second reaction intermediate for cleaving the Ge–Si bond of Ge(OH)3–SiH3 (a cluster representing SiGe) with OH⁻ and N(CH3)4⁺ in water, 3 further explicit waters, etchant at 1 mol/L, its parts already together, associative path; at this point: with the bond broken and a new group on the center | B3LYP-D4/C-PCM | Ge(central)–Si(leaving) bond length 4.158 angstrom